low-density amorphous InGaZnO4 (5.24 g/cm³), O atom (bonded to 1 In, 1 Ga and 2 Zn; 2.80 Å from the defect) at an O vacancy (charge 0; the missing O was bonded to 1 In, 2 Ga and 1 Zn; nearest metals Zn at 1.7 Å, Ga at 1.8 Å, Ga at 1.9 Å, In at 2.5 Å and Zn at 3.7 Å)
functional: LAK on r2SCAN geometries
remark: such values missed their lab check; a learned potential made the glass; the sign means little, as η is near 1
C_Q (e²qQ/h) of ¹⁷O: -4.09 MHz

decomposition of adsorbed Al(CH2CHCH2)(C2H5) to adsorbed Al(CH2CHCH2) and adsorbed C2H5 on Al/Ir-terminated IrAl(110)
functional: r2SCAN+rVV10//rev-vdW-DF2
remark: this method puts whole depositions too far uphill
ΔE of reaction with adsorbates at infinite separation: 0.42 eV

Rh growth on Rh(211) by thermal ALD with alternating pulses of Rh(C2H4)2(acac) and O3, doses: 10 Pa for 2 s then 100 Pa for 10 s, with 5 s purges, acac: acetylacetonate
functional: a mean-field microkinetic model on optB88-vdW//rev-vdW-DF2 (worse than guessing on published processes)
remark: this model missed its lab check; every site acts as a step edge in the model; the model has no sink for the precursor's carbon, so any that stays limits growth; no sign that the precursor is stable; saturation is unsure, as dense layers rebuild the surface
upper bound of the ALD temperature window, 50–400 °C scan: 400 °C

α-cristobalite SiO2(101) surface with 4.9 single silanol groups per nm², Si atom (in a molecule with no bond to the surface; bonded to 2 H and 2 N) of intact adsorbed SiH2(NEt2)2, surface coverage 0.61 nm⁻²
functional: HSE06 ΔSCF on r2SCAN+rVV10 geometries
remark: not checked against measurements
core-level Si 2p3/2 binding-energy shift (relative to Si bonded to 2 H and 2 N in gaseous SiH2(NEt2)2): 0.48 eV

amorphous Si3N4 with 4.3 NH2 and 4.3 NH per nm², tris(cyclopentadienyl)lanthanum adsorbed, 1.16 nm² cell
functional: optB88-vdW//r2SCAN+rVV10
remark: not checked against measurements; one patch of a glass that a learned potential made; the slab has a lower form
adsorption energy of the intact molecule, negative when bound: -1.74 eV

isolated neutral Zr–Pb diatomic system, energies in the center-of-mass system, collision at zero impact parameter, lowest state found
functional: scalar-relativistic MP2
remark: not checked against measurements; lacks spin-orbit coupling, which matters here
r_min(E = 1 eV): 2.107 angstrom
r_min(E = 3 eV): 2.023 angstrom
r_min(E = 30 eV): 1.564 angstrom
r_min(E = 100 eV): 1.258 angstrom

La in place of Hf paired with a vacancy of O at the 180° domain wall on (100) in polar orthorhombic (Pca21) HfO2, with the tetragonal pattern kept and the polar layers in register, charge +1, defect at (0.5, 0, 0.5) and (0.25, -0.25, 0.25) of the non-polar parent's cell, 3-fold O site, one defect per 51 Å² of wall
functional: HSE06 on r2SCAN+rVV10 geometries
remark: not checked against measurements; the defect changes its form as the wall passes; uncorrected for its images' field, which can attract the wall
absolute difference in defect energy between the two domains: 0.752 eV

reaction in which H2PO4⁻ helps water split the Si–N bond of the silicon nitride model fragment Si(NHSiH3)3-NH2 in an aqueous medium, 3 added explicit waters, c(etchant) = 1 mol/L, along the associative path
functional: ωB97M-V/SMD//B3LYP-D4
remark: this method missed its lab check; ωB97M-V's Si-N barriers are far below those from measured etch rates
Gibbs free energy barrier at 25 °C (largest rise from the reactants or any preceding minimum, including off-path minima): 59.5 kJ/mol
per-bond log10 TST rate (rate in s⁻¹) for 1 M etchant at T = 25 °C: 2.4
log k_2 (Eyring, per bond, k_2 in M⁻¹ s⁻¹, 25 °C, infinite dilution): 4.6

elementary step *AlCl → *Al + *Cl on Mo(321)
functional: rev-vdW-DF2
r(Al···Cl) of the scissile bond in the transition structure: 3.05 angstrom
rigid-slab imaginary frequency at the first-order saddle point, given as a positive number: 33 cm⁻¹
net adsorbate charge at the transition state from Bader analysis: -0.04 e
zero-point energy correction to the forward activation energy: -0.01 eV

clean Si(001)-2×1, band of the Si-O stretch of OH bonded to Si (mixed with the motion of the slab's own bonds; bend of OH bonded to Si; the higher in wavenumber of 2 such; one mode per cell) at the reacting site after the step H2O(g) → OH* + H* (at the two atoms of one dimer (bare Si and bare Si)), 2.4 nm² cell
functional: PBEsol
remark: not checked against measurements; the product may have lower forms; rough, from few k-points
in-plane IR intensity per cell (x + y): 110 km/mol

I abstraction from SiI3N(C(CH3)(NCH3))(CH3)* by the Si-terminated CoSi2(111) surface to give SiI2N(C(CH3)(NCH3))(CH3)* and I*
functional: harmonic transition-state theory on RPBE//rev-vdW-DF2
remark: a lower, chelated state may have been missed; the reactant is unbound in this method, so this means little
decadic logarithm of the forward rate coefficient in s⁻¹ at 200 °C: 6.0
decadic logarithm of the forward rate coefficient in s⁻¹ at 300 °C: 7.2
decadic logarithm of the forward rate coefficient in s⁻¹ at 400 °C: 8.0

single Ni adatom supported on a MoS2 monolayer sheet, non-reacted adsorption configuration
functional: HSE06+D3(BJ)//r2SCAN+rVV10
remark: the same calculation in r2SCAN+rVV10 missed its lab check; the program warned about an electronic state
−E_ads, relative to the free atom (positive for stable adsorption): 2.42 eV